{"formula": "monoclinic Zn2IBr5", "sg": "C2, monoclinic", "xc": "r²SCANh, of the electrons alone, at long wavelengths", "birefringence": 0.435, "refractive index": 1.837}
{"formula": "cubic TiV2O7", "sg": "Pa-3, cubic", "xc": "r²SCAN+U, of the electrons alone, at long wavelengths", "birefringence": 0.000, "refractive index": 2.173}
{"formula": "cubic RaHfO3", "sg": "Pm-3m, cubic", "xc": "r²SCAN, of the electrons alone, at long wavelengths", "birefringence": 0.000, "refractive index": 2.098}
{"formula": "orthorhombic LaGaAs2", "sg": "Cmc21, orthorhombic", "xc": "r²SCAN, of the electrons alone, at long wavelengths", "birefringence": 0.570, "refractive index": 3.861}